Simulation summary

When Pt5Pd3Cr2 (Pm) is calculated with DFT (r2SCAN) (remark: not the ground state), the Poisson's ratio (Hill) is 0.361, the longitudinal acoustic velocity (polycrystalline average) is 4.335 km/s, the shear sound speed (polycrystalline) is 2.020 km/s and the Debye temperature ΘD from the average sound velocity is 275.0 K.

When WNa6P4 (P63mc) is calculated with HISS, the calculated max. energy gap near EF is 2.110 eV and the calculated energy of the lowest unoccupied state relative to the highest occupied state is 2.110 eV.

We ran hybrid DFT (HSE06) on BeNaP (P-6m2) and found that its calculated max. energy gap near EF is 1.277 eV and its calculated energy of the lowest unoccupied state relative to the highest occupied state is 1.277 eV.

We ran rVV10 on a substitutional zinc impurity at the hafnium site (ZnHf) in 1T-hafnium ditelluride (P-3m1) (substituted fraction x = 1/9) and found that its DOS within ~0.4 eV of EF is 0.330 states/eV per atom.